DFT results

HSE06 predicts that La4PN2Te2 (C2/m) has a sizes of the largest moments within atomic spheres (P) of 0.41 μB and a sizes of the largest moments within atomic spheres (Te) of 0.10 μB.

r²SCAN+rVV10 gives Fr2EuH4 (I4/mmm) a mean Bader charge (Fr) of 0.75 e, a mean Bader charge (Eu) of 1.47 e and a mean Bader charge (H) of -0.74 e.